First-principles data

At the GGA-PBEsol level, the hexagonal Fe2Mo(10-10) surface in #194 (12.0-Å-thick slab) shows a work function φ of 4.5 eV.
At the PBEsol+DMFT level, a neutral lanthanum antisite on the rhodium site in tetragonal LaRhPF in #129 (32-atom simulation cell) shows a maximum dynamically screened moment of a d shell in the paramagnetic state of 0.064 μ_B and a largest instantaneous d-shell moment m_inst of 1.217 μ_B.
According to GGA-PBEsol, the orthorhombic Sc2S2Te(010) surface in #71 (5.1-Å-thick slab) has a surface formation energy of 0.4 J/m^2.
At the WC level, orthorhombic Bi2Se2ICl in #31 shows a hole effective mass (harmonic mean over directions) of 1.563 m₀.
According to WC, cadmium on the magnesium site (7-fold site) in trigonal Ba2Mg6Sn3 in #157 (site fraction 1/18) has an average DOS within approximately ±0.4 eV of the Fermi level of 0.355 states/eV per atom.
According to GGA-PBEsol, the neutral lanthanum vacancy (next to 2 Ir) in orthorhombic La5IrGa2 in #55 (32-atom simulation cell) has an average DOS within approximately ±0.4 eV of the Fermi level of 1.046 states/eV per atom.
According to vdW-DF2, HfPd3 in Pm-3m (remark: doubtful: the average over energy may be far from the value at the Fermi level itself, and can even change the other way) has an average DOS within approximately ±0.4 eV of the Fermi level of 0.800 states/eV per atom.
According to r²SCAN+D3(BJ), a neutral Ti vacancy (site 1 of 3) in SrTi2O5 in C2 (48-atom cell) has a M_tot per cell of 2 μ_B and a largest on-site spin moment of 0.633 μ_B.